Calculated properties

ωB97M-V//ωB97X-D3(BJ) run on the gas-phase dissociative electron attachment e⁻ + Hf(GeH3)Cl3 → HfCl3⁻ + GeH3 (remark: not checked against measurements) finished: thermochemical threshold E_th(0 K) = 1.28 eV
PBE0-D3(BJ)//ωB97X-D3(BJ) run on gas-phase dissociative electron attachment e⁻ + AlMe2(NEtMe) → AlMe2 + NEtMe⁻ (remark: not checked against measurements) finished: thermochemical threshold E_th(0 K) = 3.32 eV
r2SCAN-D4//ωB97X-D3(BJ) run on gas-phase ion-pair formation e⁻ + CuCp(PMe3) → Cu(PMe3)⁺ + Cp⁻ + e⁻ (remark: not checked against measurements) finished: thermochemical threshold E_th(0 K) = 7.31 eV
B2GP-PLYP-D3(BJ)//ωB97X-D3(BJ) run on dissociative attachment of an electron to an isolated Ca(O2CH) molecule yielding O2CH⁻ and atomic Ca (remark: not checked against measurements) finished: thermochemical threshold E_th(0 K) = 1.19 eV
CCSD(T)//ωB97X-D3(BJ) run on LiI⁻ + LiI product channel of electron attachment to [LiI]2 in the gas phase (remark: not checked against measurements) finished: thermochemical threshold E_th(0 K) = 1.15 eV
B2GP-PLYP-D3(BJ)//ωB97X-D3(BJ) run on gas-phase dissociative ionization e⁻ + Al(CH2Ph)Cl2 → AlCl2⁺ + CH2Ph + 2 e⁻ (remark: not checked against measurements; spin-contaminated) finished: thermochemical threshold E_th(0 K) = 10.94 eV
B2GP-PLYP-D3(BJ)//ωB97X-D3(BJ) run on gas-phase dissociative ionization e⁻ + GeCl3(SMe) → GeCl3⁺ + SMe + 2 e⁻ (remark: not checked against measurements) finished: thermochemical threshold E_th(0 K) = 11.54 eV
PBE0-D3(BJ)//ωB97X-D3(BJ) run on dipolar dissociation (DD) channel e⁻ + FeI(CO)2 → I⁻ + [Fe(CO)2]⁺ + e⁻ (gas phase) (remark: not checked against measurements) finished: thermochemical threshold E_th(0 K) = 6.53 eV
ωB97M-V//ωB97X-D3(BJ) run on e + Si(OH)4 → OH + Si(OH)3+ + 2e (dissociative ionization, gas phase) (remark: not checked against measurements) finished: thermochemical threshold E_th(0 K) = 12.50 eV
CCSD(T)//ωB97X-D3(BJ) run on the gas-phase dissociative ionization e⁻ + P(iPr)Cl2 → P(iPr)Cl⁺ + Cl + 2 e⁻ (remark: not checked against measurements) finished: thermochemical threshold E_th(0 K) = 11.39 eV
PBE0-D3(BJ)//ωB97X-D3(BJ) run on SiHF2 + I⁺ + 2e⁻ channel in the electron ionization of gas-phase SiHF2I (remark: not checked against measurements) finished: thermochemical threshold E_th(0 K) = 13.67 eV
B2GP-PLYP-D3(BJ)//ωB97X-D3(BJ) run on gas-phase dissociative ionization e⁻ + RhCp(NCMe) → RhCp + MeCN⁺ + 2 e⁻, NCMe: acetonitrile (remark: not checked against measurements) finished: thermochemical threshold E_th(0 K) = 13.26 eV
B2GP-PLYP-D3(BJ)//ωB97X-D3(BJ) run on gas-phase ion-pair formation e⁻ + RhCp(CO)(CNMe) → RhCp(CNMe)⁻ + CO⁺ + e⁻, CNMe: methyl isocyanide (remark: not checked against measurements; spin-contaminated) finished: thermochemical threshold E_th(0 K) = 15.58 eV
PBE0-D3(BJ)//ωB97X-D3(BJ) run on the gas-phase ion-pair formation e⁻ + GeH2MeCl → GeH2Cl⁻ + CH3⁺ + e⁻ (remark: not checked against measurements) finished: thermochemical threshold E_th(0 K) = 11.05 eV
B2GP-PLYP-D3(BJ)//ωB97X-D3(BJ) run on the gas-phase dissociative electron attachment e⁻ + PH2Cl → PH2⁻ + Cl (remark: not checked against measurements) finished: thermochemical threshold E_th(0 K) = 2.11 eV
CCSD(T)//ωB97X-D3(BJ) run on gas-phase dissociative electron attachment e⁻ + MeNH2 → CH2NH2 + H⁻, parent molecule: methylamine (remark: not checked against measurements) finished: thermochemical threshold E_th(0 K) = 3.22 eV
ωB97M-V//ωB97X-D3(BJ) run on gas-phase dissociative electron attachment e⁻ + TeH(OSiMe3) → Te(OSiMe3) + H⁻ (remark: not checked against measurements) finished: thermochemical threshold E_th(0 K) = 1.80 eV
CCSD(T)//ωB97X-D3(BJ) run on gas-phase ion-pair formation e⁻ + MeOCH2CH2OMe → CH2OMe⁺ + CH2OMe⁻ (rearranged) + e⁻, parent molecule: 1,2-dimethoxyethane (remark: not checked against measurements) finished: thermochemical threshold E_th(0 K) = 8.63 eV
PBE0-D3(BJ)//ωB97X-D3(BJ) run on dipolar dissociation (DD) channel e⁻ + BHFCl → F⁻ + [BHCl]⁺ + e⁻ (gas phase) (remark: not checked against measurements) finished: thermochemical threshold E_th(0 K) = 11.53 eV
CCSD(T)//ωB97X-D3(BJ) run on gas-phase dissociative electron attachment e⁻ + InH2(NEtMe) → InH2⁻ + NEtMe (remark: not checked against measurements) finished: thermochemical threshold E_th(0 K) = 1.38 eV
PBE0-D3(BJ)//ωB97X-D3(BJ) run on CHClI + Cl⁺ + 2e⁻ channel in the electron ionization of gas-phase CHCl2I finished: thermochemical threshold E_th(0 K) = 16.04 eV
r2SCAN-D4//ωB97X-D3(BJ) run on gas-phase dissociative electron attachment e⁻ + SnF4(NMe3) → SnF3(NMe3)⁻ (as loosely held pieces) + F (remark: not checked against measurements) finished: thermochemical threshold E_th(0 K) = 1.71 eV
r2SCAN-D4//ωB97X-D3(BJ) run on gas-phase dissociative electron attachment e⁻ + GaH2(SiMe3) → GaH(SiMe3) + H⁻ (remark: not checked against measurements) finished: thermochemical threshold E_th(0 K) = 2.52 eV
r2SCAN-D4//ωB97X-D3(BJ) run on gas-phase dissociative ionization e⁻ + ZnEt(SiMe3) → ZnEt⁺ + SiMe3 + 2 e⁻ (remark: not checked against measurements) finished: thermochemical threshold E_th(0 K) = 9.73 eV